DFT results

With r²SCAN-D4//PBE0-D3(BJ), we obtain for the gas-phase reaction BiH2(vinyl) → BiH2 + vinyl (remark: not checked against measurements) a bond dissociation enthalpy at 298 K of 213.3 kJ/mol.
With LAK + Landauer transport, we obtain for the Σ11 (77-1)/(-5-57)[1-10] asymmetric tilt grain boundary in fcc Ag (remark: the same calculation in r2SCAN missed its lab check; a lower structure may exist) a specific resistance of 0.168 fΩ m², a mean electron reflection probability (incident from the (77-1) grain) of 14.8 %, a mean electron reflection probability (incident from the (-5-57) grain) of 11.1 % and a Landauer conductance per area of 0.7716 ×10¹⁵ S/m².
With LAK + Boltzmann transport with a constant relaxation time, we obtain for 1T-RhTe$_2$ in P$\bar{3}$m1, #164 (cell and coordinates from the r²SCAN meta-GGA) (remark: the same calculation in r2SCAN missed its lab check on Hall coefficients for a constant mean free path; without dispersion, so weakly bound layers or chains may lie too far apart) an ordinary weak-field Hall coefficient at 295 K (negative if electron-like) (field along a) of 0.120 ×10⁻¹⁰ m³/C, an ordinary weak-field Hall coefficient at 295 K (negative if electron-like) (field along c) of 1.93 ×10⁻¹⁰ m³/C and an ordinary weak-field Hall coefficient at 295 K (negative if electron-like) (averaged over directions) of 0.722 ×10⁻¹⁰ m³/C.
With harmonic transition-state theory on RPBE//rev-vdW-DF2, we obtain for the reaction CH3* → CH2* + H* on Al/Ni-terminated NiAl(110) precovered with 8.5 CH3 per nm² (simulation cell of 0.94 nm² in the surface plane) (remark: the layer rearranges into a higher form than its reference, and a lower one may exist) a log10 of the forward rate constant in s⁻¹ (200 °C) of 4.6, a log10 of the forward rate constant in s⁻¹ (300 °C) of 6.1, a log10 of the forward rate constant in s⁻¹ (400 °C) of 7.2 and a log10 of the backward rate constant in s⁻¹ (300 °C, per site at unit coverages) of 7.6.
Calculations on Al on Si's site next to Au on Si's site in diamond cubic Si in Fd-3m (net spin 1 μB at charge -1 and 0 μB at charge -2) with HSE06 yield a transition level above valence band (-1/-2) of 1.00 eV and a transition level below conduction band (-1/-2) of 0.14 eV.
Calculations on Ru on Al's site in alpha-Al2O3 in R-3c (in its lowest form at each charge) with HSE06 (remark: not checked against measurements) yield a relaxation volume (charge -1, Fermi level at the valence band top) of 7.9 Å³, a relaxation volume (charge -1, Fermi level at the conduction band bottom) of -0.3 Å³, a slope of the formation energy with tensile biaxial strain in the (001) plane (charge -1, Fermi level at the valence band top) of -277 meV/% and a slope of the formation energy with tensile strain under uniaxial stress along [100] (charge -1, Fermi level at the valence band top) of -97 meV/%.
Calculations on a pair of neutral Fe and Pt atoms in vacuum (lowest electronic state found, relative to the separated-atom limit) with scalar-relativistic LDA (remark: not checked against measurements) yield an interaction energy (0.3 Å apart) of 11029.4 eV, an interaction energy (0.35 Å apart) of 7285.0 eV, an interaction energy (0.4 Å apart) of 4929.4 eV, an interaction energy (0.45 Å apart) of 3450.5 eV, an interaction energy (0.5 Å apart) of 2482.2 eV and an interaction energy (0.6 Å apart) of 1334.3 eV.
Calculations on gaseous SiH(NH2)2⁻ (singlet, anion of: diamidohydridosilicon) with ωB97X-D3(BJ) yield a Si-H distance (center to ligand) of 1.542 Å, a Si-N distance (center to ligand) of 1.828 Å, a H-Si-N angle of 95 degrees and a N-Si-N angle of 107 degrees.
Calculations on a C atom (bonded to O and Co, and to 3 Ru of the surface; one of 2 alike) of intact adsorbed CoCp(CO)2 on Ru(0001), with a quarter layer of O in hcp hollows (2×2) (coverage 0.99 per nm²) with RPBE ΔSCF on r²SCAN+rVV10 geometries (remark: its lab check passed, but had no case like this) yield a core-level C 1s binding energy (from the Fermi level, calibrated to one measured line) of 285.40 eV.
With r²SCAN+rVV10, we obtain for NMe2Pr adsorbed on bare Cu(111) (coverage 1.14 per nm², intact) a net Bader charge on the adsorbate of 0.02 e and a work function change on adsorption of -1.34 eV.
With r²SCAN+rVV10, we obtain for the reaction SiH4(g) → SiH3* + H* (dissociative adsorption; SiH3 goes to the N atom and H to the Al atom) at two bonded surface atoms (bare Al and bare N) on clean (11$\bar{2}$0)-oriented AlN surface (1.07 nm² slab cell) a length of the new Si-N bond in the product of 1.71 Å and a length of the new H-Al bond in the product of 1.59 Å.
Calculations on the N–Li complex ($\mathrm{N_{O}}$–$\mathrm{Li_{Zn}}$) in InGaZnO$_4$ in P2/m, #10 (Ga and Zn ordered in rows, charge -1, spin 1/2, on the O site with 2 Ga and 2 Zn at a mean 2.03 Å, about Cs symmetry, nucleus: O with 2 Ga at 1.85 to 2.09 Å, 1 Zn at 1.95 Å and 1 Li at 1.99 Å, 2.78 Å from the atom with the most spin, mean of 2 alike) with HSE06 yield a net p spin on the atom (in its PAW sphere) of 0.021 electrons.